DFT (PBEsol) predicts that Y2RuZn2 intermetallic in I4/mmm has a volume of 19.4 Å³/atom.